{"compound": "Hf5Zn2Al", "space_group": "#139", "method": "r²SCAN+SOC", "computed electronic band gap [eV]": 0.0}
{"compound": "LaCoGe", "space_group": "#129", "system": "opposite spins on successive (100) layers", "method": "hybrid DFT (HSE06)", "computed electronic band gap [eV]": 0.0}
{"compound": "Pb4CdS3Se2", "space_group": "#160", "system": "+1.5% biaxial strain parallel to (11-20), zero out-of-plane strain", "method": "DFT (r2SCAN)", "computed electronic band gap [eV]": 0.9}
{"compound": "CuSe2Br6", "space_group": "#2", "system": "P = 1 GPa", "method": "DFT-LDA", "computed electronic band gap [eV]": 0.0}